ordered In0.5Al0.5Te in No. 140 by a calculation of effective masses (r2SCAN on HSE06's structure, without spin-orbit coupling) → m*_DOS,e 0.39 m₀, hole density-of-states effective mass 0.74 m₀, avg. m_h* 0.36 m₀, minimum energy separation to the next conduction band for states near the CBM 1.86 eV, minimum directional electron effective mass 0.39 m₀, effective electron mass m_n* in the direction of largest mass 0.40 m₀
RbCaF3 in No. 62 by r2SCAN → m*_DOS,e 0.51 m₀, hole density-of-states effective mass 20.38 m₀, minimum energy separation to the next conduction band for states near the CBM 1.73 eV, minimum directional electron effective mass 0.51 m₀, effective electron mass m_n* in the direction of largest mass 0.52 m₀, energy separation between the CBM and the opposite-spin conduction band edge 0.00 eV
In2TiO5 in No. 62 by r2SCAN → m*_DOS,e 0.32 m₀, hole density-of-states effective mass 15.96 m₀, minimum energy separation to the next conduction band for states near the CBM 0.73 eV, minimum directional electron effective mass 0.30 m₀, effective electron mass m_n* in the direction of largest mass 0.36 m₀, energy separation between the CBM and the opposite-spin conduction band edge 0.00 eV
InGeSe in No. 166 by r2SCAN+rVV10, without spin-orbit coupling, at 300 K → m*_DOS,e 0.06 m₀, hole density-of-states effective mass 0.48 m₀
MgTiF6 in No. 148 by r2SCAN+U+rVV10, without spin-orbit coupling, at 300 K (remark: or more) → m*_DOS,e 50.00 m₀
Zr3SiO8 in No. 121 by a calculation of effective masses (r2SCAN on HSE06's structure, without spin-orbit coupling) → m*_DOS,e 3.26 m₀, hole density-of-states effective mass 4.78 m₀, avg. m_h* 2.74 m₀, minimum energy separation to the next conduction band for states near the CBM 0.00 eV, minimum directional electron effective mass 1.44 m₀, effective electron mass m_n* in the direction of largest mass 5.17 m₀
BaCdS2 in No. 62 by r2SCAN → m*_DOS,e 0.33 m₀, hole density-of-states effective mass 2.76 m₀, minimum energy separation to the next conduction band for states near the CBM 0.27 eV, minimum directional electron effective mass 0.28 m₀, effective electron mass m_n* in the direction of largest mass 0.46 m₀, energy separation between the CBM and the opposite-spin conduction band edge 0.00 eV
ordered ZnTe0.875S0.125 in No. 216 by a calculation of effective masses (r2SCAN on HSE06's structure, without spin-orbit coupling) → m*_DOS,e 0.16 m₀, hole density-of-states effective mass 1.60 m₀, avg. m_h* 0.54 m₀, minimum energy separation to the next conduction band for states near the CBM 1.06 eV, minimum directional electron effective mass 0.17 m₀, effective electron mass m_n* in the direction of largest mass 0.17 m₀
Ga2GeSe in No. 122 by r2SCAN+rVV10, without spin-orbit coupling, at 300 K → m*_DOS,e 0.06 m₀, hole density-of-states effective mass 2.29 m₀
K2GeF6 in No. 164 by a calculation of effective masses (r2SCAN on HSE06's structure, without spin-orbit coupling) → m*_DOS,e 0.63 m₀, hole density-of-states effective mass 35.80 m₀, avg. m_h* 17.69 m₀, minimum energy separation to the next conduction band for states near the CBM 3.77 eV, minimum directional electron effective mass 0.62 m₀, effective electron mass m_n* in the direction of largest mass 0.69 m₀
ZnTe by a calculation of effective masses (r2SCAN on HSE06's structure, without spin-orbit coupling) → m*_DOS,e 0.11 m₀, hole density-of-states effective mass 1.59 m₀, avg. m_h* 0.51 m₀, minimum energy separation to the next conduction band for states near the CBM 2.96 eV, minimum directional electron effective mass 0.12 m₀, effective electron mass m_n* in the direction of largest mass 0.12 m₀ [expt.: hole mass = 0.6 m_e (zinc blende, single value), electron mass = 0.124 m_e (conduction band edge)]
Li2HgSnTe4 in No. 121 by r2SCAN+rVV10 → m*_DOS,e 0.22 m₀, hole density-of-states effective mass 1.42 m₀, minimum energy separation to the next conduction band for states near the CBM 1.26 eV, minimum directional electron effective mass 0.16 m₀, effective electron mass m_n* in the direction of largest mass 0.20 m₀, energy separation between the CBM and the opposite-spin conduction band edge 0.00 eV
ordered Mg0.5Cd0.5Br2 in No. 166 by r2SCAN+rVV10 → m*_DOS,e 0.37 m₀, hole density-of-states effective mass 6.78 m₀, minimum energy separation to the next conduction band for states near the CBM 1.55 eV, minimum directional electron effective mass 0.33 m₀, effective electron mass m_n* in the direction of largest mass 0.49 m₀, energy separation between the CBM and the opposite-spin conduction band edge 0.00 eV
CdVO3Cl in Pnma by r2SCAN+rVV10 → m*_DOS,e 15.31 m₀, hole density-of-states effective mass 11.44 m₀, minimum energy separation to the next conduction band for states near the CBM 0.00 eV, minimum directional electron effective mass 3.93 m₀, energy separation between the CBM and the opposite-spin conduction band edge 0.00 eV, vertical energy gap from the conduction band edge to the next band up 0.00 eV
scheelite-type ZrGeO4 by a calculation of effective masses (r2SCAN on HSE06's structure, without spin-orbit coupling) → m*_DOS,e 3.81 m₀, hole density-of-states effective mass 9.48 m₀, avg. m_h* 3.37 m₀, minimum energy separation to the next conduction band for states near the CBM 0.36 eV, minimum directional electron effective mass 0.91 m₀, effective electron mass m_n* in the direction of largest mass 3.63 m₀
CaAs2O6 in No. 162 by r2SCAN → m*_DOS,e 0.49 m₀, hole density-of-states effective mass 17.87 m₀, minimum energy separation to the next conduction band for states near the CBM 1.64 eV, minimum directional electron effective mass 0.44 m₀, effective electron mass m_n* in the direction of largest mass 0.67 m₀, energy separation between the CBM and the opposite-spin conduction band edge 0.00 eV
post-perovskite CaPtO3 by r2SCAN → m*_DOS,e 3.89 m₀, hole density-of-states effective mass 7.85 m₀, minimum energy separation to the next conduction band for states near the CBM 0.00 eV, minimum directional electron effective mass 0.77 m₀, effective electron mass m_n* in the direction of largest mass 6.77 m₀, energy separation between the CBM and the opposite-spin conduction band edge 0.00 eV
Lu2CdS4 in No. 227 by a calculation of effective masses (r2SCAN on HSE06's structure, without spin-orbit coupling) → m*_DOS,e 0.26 m₀, hole density-of-states effective mass 2.41 m₀, avg. m_h* 0.98 m₀, minimum energy separation to the next conduction band for states near the CBM 1.17 eV, minimum directional electron effective mass 0.27 m₀, effective electron mass m_n* in the direction of largest mass 0.27 m₀
In4Se3 in No. 58 by r2SCAN+rVV10 → m*_DOS,e 0.21 m₀, hole density-of-states effective mass 0.52 m₀, minimum energy separation to the next conduction band for states near the CBM 0.14 eV, minimum directional electron effective mass 0.15 m₀, effective electron mass m_n* in the direction of largest mass 0.19 m₀, energy separation between the CBM and the opposite-spin conduction band edge 0.00 eV
Pb2CrO5 in C2/m by r2SCAN → m*_DOS,e 2.29 m₀, hole density-of-states effective mass 4.13 m₀, minimum energy separation to the next conduction band for states near the CBM 0.01 eV, minimum directional electron effective mass 1.36 m₀, effective electron mass m_n* in the direction of largest mass 3.90 m₀, energy separation between the CBM and the opposite-spin conduction band edge 0.00 eV
ordered GaSe0.75S0.25 in No. 186 by r2SCAN+rVV10 → m*_DOS,e 1.24 m₀, hole density-of-states effective mass 0.89 m₀, minimum energy separation to the next conduction band for states near the CBM 0.00 eV, minimum directional electron effective mass 0.39 m₀, effective electron mass m_n* in the direction of largest mass 0.51 m₀, energy separation between the CBM and the opposite-spin conduction band edge 0.00 eV
Mg2CdO3 in No. 164 by r2SCAN+rVV10 → m*_DOS,e 0.33 m₀, hole density-of-states effective mass 6.56 m₀, minimum energy separation to the next conduction band for states near the CBM 3.98 eV, minimum directional electron effective mass 0.31 m₀, effective electron mass m_n* in the direction of largest mass 0.35 m₀, energy separation between the CBM and the opposite-spin conduction band edge 0.00 eV
YWN3 in No. 15 by r2SCAN → m*_DOS,e 4.47 m₀, hole density-of-states effective mass 1.74 m₀, minimum energy separation to the next conduction band for states near the CBM 0.00 eV, minimum directional electron effective mass 1.23 m₀, effective electron mass m_n* in the direction of largest mass 4.04 m₀, energy separation between the CBM and the opposite-spin conduction band edge 0.00 eV
SrGa2As2 in No. 10 by r2SCAN → m*_DOS,e 0.16 m₀, hole density-of-states effective mass 0.52 m₀, minimum energy separation to the next conduction band for states near the CBM 0.17 eV, minimum directional electron effective mass 0.10 m₀, effective electron mass m_n* in the direction of largest mass 0.37 m₀, energy separation between the CBM and the opposite-spin conduction band edge 0.00 eV
Li2SnTeO6 in No. 34 by r2SCAN → m*_DOS,e 0.46 m₀, hole density-of-states effective mass 3.78 m₀, minimum energy separation to the next conduction band for states near the CBM 1.59 eV, minimum directional electron effective mass 0.40 m₀, effective electron mass m_n* in the direction of largest mass 0.59 m₀, energy separation between the CBM and the opposite-spin conduction band edge 0.00 eV
trigonal ZrMo2O8 in No. 163 by r2SCAN+rVV10 → m*_DOS,e 2.03 m₀, hole density-of-states effective mass 12.13 m₀, minimum energy separation to the next conduction band for states near the CBM 0.00 eV, minimum directional electron effective mass 0.72 m₀, effective electron mass m_n* in the direction of largest mass 5.87 m₀, energy separation between the CBM and the opposite-spin conduction band edge 0.00 eV
SrGeO3 in Pm-3m by r2SCAN → m*_DOS,e 0.18 m₀, hole density-of-states effective mass 4.77 m₀, minimum directional electron effective mass 0.19 m₀, effective electron mass m_n* in the direction of largest mass 0.19 m₀, energy separation between the CBM and the opposite-spin conduction band edge 0.00 eV, minimum splitting between the top two valence bands near the VBM 0.00 eV
Y3Ga5O12 in No. 230 by r2SCAN → m*_DOS,e 0.35 m₀, hole density-of-states effective mass 14.37 m₀, minimum energy separation to the next conduction band for states near the CBM 1.08 eV, minimum directional electron effective mass 0.35 m₀, effective electron mass m_n* in the direction of largest mass 0.35 m₀, energy separation between the CBM and the opposite-spin conduction band edge 0.00 eV
monoclinic InNbO4 by r2SCAN → m*_DOS,e 3.02 m₀, hole density-of-states effective mass 4.25 m₀, minimum energy separation to the next conduction band for states near the CBM 0.07 eV, minimum directional electron effective mass 1.25 m₀, effective electron mass m_n* in the direction of largest mass 2.10 m₀, energy separation between the CBM and the opposite-spin conduction band edge 0.00 eV
ordered CdTe0.25S0.75 in No. 160 by a calculation of effective masses (r2SCAN on HSE06's structure, without spin-orbit coupling) → m*_DOS,e 0.12 m₀, hole density-of-states effective mass 2.01 m₀, avg. m_h* 0.75 m₀, minimum energy separation to the next conduction band for states near the CBM 1.24 eV, minimum directional electron effective mass 0.13 m₀, effective electron mass m_n* in the direction of largest mass 0.15 m₀
ordered Cs0.6Na0.4I in No. 71 by r2SCAN+rVV10 → m*_DOS,e 0.33 m₀, hole density-of-states effective mass 4.45 m₀, minimum energy separation to the next conduction band for states near the CBM 0.34 eV, minimum directional electron effective mass 0.32 m₀, effective electron mass m_n* in the direction of largest mass 0.36 m₀, energy separation between the CBM and the opposite-spin conduction band edge 0.00 eV
ZnTiF6 in No. 148 by r2SCAN+U+rVV10, without spin-orbit coupling, at 300 K → m*_DOS,e 22.26 m₀, hole density-of-states effective mass 11.12 m₀